Compound, Space group, System, Functional, Remark, Result
In4Al3P7, "R3m, #160", -, SOGGA, -, calculated maximum gap around the Fermi energy 0.961 eV; calculated electronic gap between occupied and empty levels 0.961 eV
LiAg3Ru2O6(010) surface, "C2/m, #12", thickness t = 8.9 Å, DFT-LDA, doubtful, work function Φ 5.3 eV
Pt2CuAl, I4/mmm, "neutral Cu vacancy, 32-atom cell, from the pure elements", MACE-MPA-0 (machine-learned potential), -, formation energy 0.7 eV
YPdBC, "P4/nmm, #129", -, r2SCAN meta-GGA, -, density of electronic states g(E) within roughly 0.4 eV on either side of the Fermi level 0.201 states/eV per atom
Fe6AlGa, "Amm2, #38", -, r2SCAN meta-GGA, -, net magnetic moment μ 1.8 μB/atom
LiInSi2O6 clinopyroxene, -, "Sn at the In position, substitution level 1/4", HSE06 hybrid DFT, doubtful: it includes the strain energy of another functional's geometry, energy of substitution 2.0 eV
V2W(10-10) surface, "P-3m1, #164", thickness t = 7.3 Å, r²SCAN+D3(BJ), -, work function Φ 3.9 eV
MgCd5Te6, P-4m2, "Se substituting for Te (site 1 of 3), 1 in 12", BLYP, -, calculated maximum gap around the Fermi energy 0.893 eV; calculated electronic gap between occupied and empty levels 0.893 eV